| Compound | System | Method | Remark | ECN(Ti) | d_mean(Ti), bond length [Å] | ECN(Zr) | d_mean(Zr), bond length [Å] | ECN(O) | d_mean(O), bond length [Å] |
|---|---|---|---|---|---|---|---|---|---|
| ZrO2:Ti (Pca2₁, Ti on 12.5% of cation sites) | +2% biaxial strain relative to the polar phase's (111) plane, lowest-energy orientation for this phase, one Zr28Ti4O64 SQS cell | r2SCAN+rVV10 | the best-oriented polar phase is strongly distorted | 5.4 | 1.966 | 6.3 | 2.135 | 3.1 | 2.109 |